r²SCAN+rVV10 run on rhombohedral BeNiO3 (beryllium nickel oxide) [R-3, no. 148] finished: net magnetic moment μ = 0.00 Bohr magnetons per atom
r²SCAN+rVV10 run on tetragonal intermetallic KAu2Sn2 [I4/mmm, no. 139] finished: net magnetic moment μ = 0.00 Bohr magnetons per atom
r²SCAN run on tetragonal ZrSiO [P4/nmm, no. 129], (1 1 1) surface finished: γ_surf = 1.19 J/m2
r²SCAN run on rhombohedral SnPdRhHf2As [R3m, no. 160] finished: calculated density = 10.64 g/cm3, E_hull (compound itself excluded from the hull) = 29 meV atom⁻¹, cohesive energy (E_coh) = 5.63 eV atom⁻¹
r²SCAN+rVV10 run on VFeSb [F-43m], (100) surface finished: γ_surf = 1.83 J/m2
r²SCANh run on tetragonal Sr2FeTiO6 (strontium iron titanium oxide) [P4/mmm, no. 123] finished: atomic volume = 11.5 A^3/atom
r²SCAN run on triclinic CsMg2RhSb3O12H [P-1, no. 2] finished: bulk modulus K = 106 GPa
r²SCAN+rVV10 run on tetragonal intermetallic W23Sn3Bi3 [P4mm, no. 99], metal: Li, role: anode finished: average potential for lithium uptake down to 0.05 V = 0.62 V, Li storage capacity down to 0.05 V = 112 mAh/g, relative volume change upon reaction with lithium down to 0.05 V = 60 %
r²SCAN+rVV10 run on In3AsP2 [Cc] finished: modulus of rigidity = 32 GPa, Young modulus = 83 GPa
r²SCAN run on orthorhombic K6TaNb5O18 (potassium tantalum niobium oxide) [Pmm2, no. 25] finished: net magnetic moment μ = 0.00 Bohr magnetons per atom
r²SCAN run on hexagonal Re2B2C [P6_3/mmc, no. 194] finished: modulus of rigidity = 284 GPa, Young modulus = 685 GPa
r²SCAN run on Cu6Al19Se32 [Cm] finished: bulk modulus K = 48 GPa
r²SCAN run on cubic CaCoGe3 (calcium cobalt germanide) [Pm-3n, no. 223] finished: atomic volume = 17.0 A^3/atom
r²SCAN run on trigonal MgRh2Ge2 (magnesium rhodium germanide) [P-3m1, no. 164] finished: atomic volume = 16.1 A^3/atom
r²SCAN run on cubic Cs3Ge13Si4 [Fd-3m, no. 227], (1 1 1) surface finished: E_vac − E_F = 3.81 eV
r²SCAN run on tetragonal intermetallic LaRuAl [P4/nmm, no. 129] finished: calculated E_gap = 0.00 eV
r²SCAN run on tetragonal intermetallic Ti2W4CdBi2 [I4/mmm, no. 139] finished: enthalpy of formation = -0.01 eV atom⁻¹
r²SCAN with spin-orbit coupling run on Hf2Ni2AlSb [I-42d], temperature: 300, doping: 20 finished: n-type conductivity mass at 300 K and a doping level of 10²⁰ cm⁻³ = 0.64 m_0, maximum n-type power factor at 300 K (τ = 10 fs) = 13.9 μW/(cm K²), (S²σ)_max for electron doping along the highest-PF axis (CRTA, τ = 10 fs, T = 300 K) = 15.1 μW/(cm K²), hole conductivity effective mass m*_c (p = 10²⁰ cm⁻³, T = 300 K) = 1.51 m_0, p-type power factor maximised over carrier concentration at 300 K for a 10 fs scattering time = 20.9 μW/(cm K²), maximum p-type power factor along the best axis at 300 K (τ = 10 fs) = 24.8 μW/(cm K²)
GGA-PBEsol run on tetragonal Mn2Fe3Sb4 (manganese iron antimonide) [P4_2/m, no. 84] finished: modulus of rigidity = 27 GPa, Young modulus = 72 GPa
r²SCAN run on rhombohedral CsW2O6 (cesium tungsten oxide) [R3m, no. 160], ISPIN = 1 finished: enthalpy of formation = -2.34 eV atom⁻¹
r²SCAN+rVV10 run on monoclinic Er3CoI3 (erbium cobalt iodide) [P2_1/m, no. 11], (0 0 1) surface, ISPIN = 1 finished: E_vac − E_F = 3.36 eV
r²SCAN run on hexagonal Y3Sc3MoSb2 (yttrium scandium molybdenum antimonide) [P-62m, no. 189], (21-30) surface finished: γ_surf = 1.11 J/m2
r²SCAN run on rock-salt PaAs, (1 0 0) surface finished: γ_surf = 1.11 J/m2
r²SCAN run on orthorhombic CaNb2O4 (calcium niobium oxide) [Pbcn, no. 60] finished: modulus of rigidity = 74 GPa, Young modulus = 192 GPa
r²SCAN run on orthorhombic CaRhO3 (calcium rhodium oxide) [Pbam, no. 55] finished: calculated density = 5.62 g/cm3, E_hull (compound itself excluded from the hull) = 108 meV atom⁻¹, cohesive energy (E_coh) = 5.02 eV atom⁻¹, electronic density of states at the Fermi level N(E_F) = 0.40 per eV per atom
r²SCAN run on triclinic LiSc8N4H7F20 [P1, no. 1] finished: separation between the STH level and the top of the valence band = 3.13 eV, self-trapping energy of the hole polaron = 1.57 eV
r²SCAN+rVV10 run on InW2N3 [P-6m2] finished: modulus of rigidity = 118 GPa, Young modulus = 307 GPa
GGA-PBEsol run on orthorhombic VCoB3 (vanadium cobalt boride) [Cmcm, no. 63], (1 0 1) surface, ISPIN = 1 finished: γ_surf = 2.90 J/m2
HSE run on hexagonal Ca10V6O25 (calcium vanadium oxide) [P-6, no. 174] finished: calculated direct band gap = 3.78 eV
the study of adsorption in HSE06+D4 (starting from r²SCAN's structures) run on cubic Y3AgF10 (yttrium silver fluoride) [Fm-3m, no. 225], (1 1 1) surface finished: HSE06-D4 adsorption energy of CO = -0.84 eV
r²SCAN+rVV10 run on monoclinic Zn12Mg3GeF32 [C2, no. 5] finished: self-trapping energy of the hole polaron = 1.73 eV, separation between the STH level and the top of the valence band = 3.28 eV
DD-r²SCANH with spin-orbit coupling run on trigonal tungsten hexaazide [P-3, no. 147] finished: difference between the lowest direct and fundamental band gaps (E_dir − E_g) in DD-r2SCANH = 0.01 eV